DFT results

Crystal; Symmetry; System; Functional; Lattice thermal conductivity along c at 300 K by the Boltzmann equation in r2SCAN [W/(m K)]
CsMgSb; P4/nmm; temperature: 300; r²SCAN; 0.80